When side-chain bond scission in cyclo[C(C(CH₃)₂)CHCHC(CH₂)CHCH]* to form cyclo[C(C(CH₂)(CH₃))CHCHC(CH₂)CHCH]* and H* on Ru(0001) is calculated with harmonic transition-state theory on RPBE//rev-vdW-DF2, the log10(k1/s⁻¹), forward step, T = 200 °C is 8.0, the log10(k1/s⁻¹), forward step, T = 300 °C is 8.9, the log10(k1/s⁻¹), forward step, T = 400 °C is 9.5, the log10 kb (s⁻¹ per site, unit coverages) at 300 °C is 5.2 and the log10 of the reaction probability per incident gas molecule at 300 °C is 0.0. We ran harmonic transition-state theory on r²SCAN+rVV10//rev-vdW-DF2 on the loss of one I atom from adsorbed RhI₃ to the Rh(111) surface, leaving RhI₂* and I* (remark: the same calculation in rev-vdW-DF2 missed its lab check on barriers; the slab's lower magnetic state isn't used) and found that its log10(k1/s⁻¹), forward step, T = 200 °C is 9.8, its log10(k1/s⁻¹), forward step, T = 300 °C is 10.3, its log10(k1/s⁻¹), forward step, T = 400 °C is 10.6, its log10 kb (s⁻¹ per site, unit coverages) at 300 °C is 9.9 and its log10 of the reaction probability per incident gas molecule at 300 °C is 0.0. We ran harmonic transition-state theory on optB88-vdW//rev-vdW-DF2 on CH₂CC* + O* → CHCC* + OH* on Mo(110) (remark: the same calculation in rev-vdW-DF2 missed its lab check on barriers) and found that its log10 of the site-normalized forward rate constant in s⁻¹ at unit coverages, 200 °C is -2.1, its log10 of the site-normalized forward rate constant in s⁻¹ at unit coverages, 300 °C is 0.5, its log10 of the site-normalized forward rate constant in s⁻¹ at unit coverages, 400 °C is 2.3 and its log10 kb (s⁻¹ per site, unit coverages) at 300 °C is 7.4. We ran harmonic transition-state theory on RPBE//rev-vdW-DF2 on the dissociation of adsorbed 1,3-cyclohexadiene into adsorbed cyclo[CH₂CHCHCHCHCH] and adsorbed H on W(110) (chd: 1,3-cyclohexadiene) and found that its log10(k1/s⁻¹), forward step, T = 200 °C is 11.7, its log10(k1/s⁻¹), forward step, T = 300 °C is 12.0, its log10(k1/s⁻¹), forward step, T = 400 °C is 12.3, its log10 kb (s⁻¹ per site, unit coverages) at 300 °C is 6.3 and its log10 of the reaction probability per incident gas molecule at 300 °C is 0.0. We ran harmonic transition-state theory on optB88-vdW//rev-vdW-DF2 on the conversion of adsorbed NH₃ and adsorbed iodine into adsorbed NH₂ and adsorbed HI on Al/Ni-terminated NiAl(110) (remark: the same calculation in rev-vdW-DF2 missed its lab check on barriers) and found that its log10 of the site-normalized forward rate constant in s⁻¹ at unit coverages, 200 °C is -6.7, its log10 of the site-normalized forward rate constant in s⁻¹ at unit coverages, 300 °C is -3.5, its log10 of the site-normalized forward rate constant in s⁻¹ at unit coverages, 400 °C is -1.2 and its log10 kb (s⁻¹ per site, unit coverages) at 300 °C is 8.4. When the reaction tmeda* + O* → CH3N(CH3)CH2CHN(CH3)CH3* + OH* on Ni(111) (tmeda: tetramethylethylenediamine) is calculated with harmonic transition-state theory on r²SCAN+rVV10//rev-vdW-DF2 (remark: the same calculation in rev-vdW-DF2 missed its lab check on barriers), the log10 of the site-normalized forward rate constant in s⁻¹ at unit coverages, 200 °C is 1.3, the log10 of the site-normalized forward rate constant in s⁻¹ at unit coverages, 300 °C is 3.3, the log10 of the site-normalized forward rate constant in s⁻¹ at unit coverages, 400 °C is 4.7 and the log10 kb (s⁻¹ per site, unit coverages) at 300 °C is 1.1. When the reaction WOF4* + SiH3* → WOF3* + SiH3F* on Si-terminated tetragonal WSi2(112) is calculated with harmonic transition-state theory on rev-vdW-DF2 (remark: this method missed its lab check on barriers; the path may rise further; only an estimate, as no saddle converged), the log10 of the site-normalized forward rate constant in s⁻¹ at unit coverages, 200 °C is 8.8, the log10 of the site-normalized forward rate constant in s⁻¹ at unit coverages, 300 °C is 9.2, the log10 of the site-normalized forward rate constant in s⁻¹ at unit coverages, 400 °C is 9.4 and the log10 kb (s⁻¹ per site, unit coverages) at 300 °C is -0.7. We ran harmonic transition-state theory on RPBE//rev-vdW-DF2 on the loss of one H atom from adsorbed CH₃ to the Ir(211) surface, leaving CH₂* and H* and found that its log10(k1/s⁻¹), forward step, T = 200 °C is 12.0, its log10(k1/s⁻¹), forward step, T = 300 °C is 12.2, its log10(k1/s⁻¹), forward step, T = 400 °C is 12.4 and its log10 kb (s⁻¹ per site, unit coverages) at 300 °C is 8.1. When the dissociation step *Al(CH₃)₃Cl → *Al(CH₃)₂Cl + *CH₃ on the Al-terminated (001) facet of theta-phase CuAl₂ is calculated with harmonic transition-state theory on RPBE//rev-vdW-DF2 (remark: the saddle has no imaginary mode on a rigid slab; an earlier saddle may be higher), the log10(k1/s⁻¹), forward step, T = 200 °C is 7.0, the log10(k1/s⁻¹), forward step, T = 300 °C is 7.9, the log10(k1/s⁻¹), forward step, T = 400 °C is 8.5 and the log10 kb (s⁻¹ per site, unit coverages) at 300 °C is 3.3. We ran harmonic transition-state theory on r²SCAN+rVV10//rev-vdW-DF2 on the reaction Mo(NH3)Cl3* → Mo(NH3)Cl2* + Cl* on Mo/N-terminated β-Mo2N(001) (remark: the same calculation in rev-vdW-DF2 missed its lab check on barriers) and found that its log10(k1/s⁻¹), forward step, T = 200 °C is 12.4, its log10(k1/s⁻¹), forward step, T = 300 °C is 12.4, its log10(k1/s⁻¹), forward step, T = 400 °C is 12.4 and its log10 kb (s⁻¹ per site, unit coverages) at 300 °C is 10.1. We ran harmonic transition-state theory on r²SCAN+rVV10//rev-vdW-DF2 on SiCl₂* → SiCl* + Cl* on the Si-terminated tetragonal MoSi₂(112) surface (remark: the same calculation in rev-vdW-DF2 missed its lab check on barriers) and found that its log10(k1/s⁻¹), forward step, T = 200 °C is 8.6, its log10(k1/s⁻¹), forward step, T = 300 °C is 9.3, its log10(k1/s⁻¹), forward step, T = 400 °C is 9.8 and its log10 of the reaction probability per incident gas molecule at 300 °C is 0.0. We ran harmonic transition-state theory on r²SCAN+rVV10//rev-vdW-DF2 on CH₃NH* decomposition to CH₂NH* + H* on the Si termination of C49-TiSi₂(021) in the a < c < b cell setting (remark: the same calculation in rev-vdW-DF2 missed its lab check on barriers) and found that its log10(k1/s⁻¹), forward step, T = 200 °C is -2.5, its log10(k1/s⁻¹), forward step, T = 300 °C is 0.1 and its log10(k1/s⁻¹), forward step, T = 400 °C is 2.0. We ran harmonic transition-state theory on RPBE//rev-vdW-DF2 on the reaction AlF2* → AlF* + F* on Al/Rh-terminated RhAl(110) and found that its log10(k1/s⁻¹), forward step, T = 200 °C is 4.9, its log10(k1/s⁻¹), forward step, T = 300 °C is 6.3, its log10(k1/s⁻¹), forward step, T = 400 °C is 7.3 and its log10 kb (s⁻¹ per site, unit coverages) at 300 °C is 10.6. We ran harmonic transition-state theory on optB88-vdW//rev-vdW-DF2 on the elementary step Ta(CH₃)(NH₃)Cl₂(ad) → Ta(NH₃)Cl₂(ad) + CH₃(ad) on ε-TaN(101̄1) terminated by N atoms (remark: the same calculation in rev-vdW-DF2 missed its lab check on barriers) and found that its log10(k1/s⁻¹), forward step, T = 200 °C is 10.1, its log10(k1/s⁻¹), forward step, T = 300 °C is 10.8, its log10(k1/s⁻¹), forward step, T = 400 °C is 11.2 and its log10 kb (s⁻¹ per site, unit coverages) at 300 °C is 5.2. We ran harmonic transition-state theory on RPBE//rev-vdW-DF2 on Al(C₂H₅)* + H* → C₂H₆* + Al* on Al₃Ti(110) (Al termination) and found that its log10 of the site-normalized forward rate constant in s⁻¹ at unit coverages, 200 °C is -5.0, its log10 of the site-normalized forward rate constant in s⁻¹ at unit coverages, 300 °C is -1.8, its log10 of the site-normalized forward rate constant in s⁻¹ at unit coverages, 400 °C is 0.4 and its log10 kb (s⁻¹ per site, unit coverages) at 300 °C is -4.6.